Calculated properties

## Ga$_{6}$P$_{5}$N in Cm, $\mathrm{Cd_{Ga}}$ center (site 2 of 4), site fraction 1/18
GGA-PBEsol results
lattice constant a: 6.467 Å
lattice constant b: 11.15 Å
lattice constant c: 6.569 Å
mean distance from the doped site to its nearest neighbour: 2.309 Å
change in volume per atom: 1.056 %

## C11b NbSi$_{2}$ in I4/mmm
GGA-PBEsol results
lattice constant a: 3.254 Å
lattice constant c: 8.199 Å

## Ba$_{2}$BiSbS$_{6}$ in C2/m
GGA-PBE results
lattice constant a: 12.49 Å
lattice constant b: 7.199 Å
lattice constant c: 7.445 Å
density: 4.786 g/cm³
mean distance to the nearest neighbour: 2.688 Å
β of the conventional cell: 124.2 °

## SnSSe in P21/m
r2SCAN+D3(BJ) results
lattice constant a: 6.117 Å
lattice constant b: 3.744 Å
lattice constant c: 6.475 Å

## ScInN$_{2}$ (scandium indium nitride) in P4/mmm
GGA-PBEsol results
lattice constant a: 3.214 Å
lattice constant c: 4.597 Å
density: 6.567 g/cm³
mean distance to the nearest neighbour: 2.273 Å
shortest distance between two atoms: 2.273 Å

## SnPtS$_{4}$ (tin platinum sulfide) in P2/m
PBE+D3(BJ) results
lattice constant a: 5.317 Å
lattice constant b: 3.628 Å
lattice constant c: 6.249 Å

## VSn$_{2}$S$_{3}$Se$_{3}$ in Cm
PBE+D3(BJ) results
lattice constant a: 19.48 Å
lattice constant b: 3.601 Å
lattice constant c: 5.756 Å
density: 5.116 g/cm³
mean distance to the nearest neighbour: 2.498 Å
β of the conventional cell: 91.92 °

## Y$_{3}$Sc$_{2}$Al$_{2}$N$_{7}$ (yttrium scandium aluminum nitride) in R3m, $\mathrm{O_{N}}$ center (site 2 of 7), site fraction 1/21
r2SCAN meta-GGA results
lattice constant a: 3.229 Å
lattice constant c: 55.22 Å
mean distance from the doped site to its 6 nearest neighbours: 2.312 Å
change in volume per atom: -0.053 %

## W$_{2}$MoReS$_{8}$ (tungsten molybdenum rhenium sulfide) in Pmm2, $\mathrm{Ta_{W}}$ center (site 1 of 2), site fraction 1/4
PBE+D3(BJ) results
lattice constant a: 3.161 Å
lattice constant b: 12.10 Å
lattice constant c: 5.444 Å
mean distance from the doped site to its 6 nearest neighbours: 2.438 Å
change in volume per atom: 0.884 %

## GaAl$_{2}$N$_{3}$ (gallium aluminum nitride) in P3m1, $\mathrm{As_{N}}$ center (next to 4 Al), site fraction 1/12
GGA-PBEsol results
lattice constant a: 3.200 Å
lattice constant c: 7.830 Å
mean distance from the doped site to its 4 nearest neighbours: 2.228 Å
change in volume per atom: 7.370 %

## beta-InSe, $\mathrm{Pb_{In}}$ center, doped with 6.25% lead
PBE+D3(BJ) results
lattice constant a: 4.055 Å
lattice constant c: 16.86 Å
mean distance from the doped site to its 4 nearest neighbours: 2.864 Å
change in volume per atom: 1.702 %

## CoNiSi$_{2}$ (cobalt nickel silicide) in Pmm2, $\mathrm{Zn_{Ni}}$ center, doped with 25% zinc
GGA-PBE results
lattice constant a: 3.125 Å
lattice constant b: 3.187 Å
lattice constant c: 4.740 Å
mean distance from the doped site to its 6 nearest neighbours: 2.490 Å
change in volume per atom: 2.993 %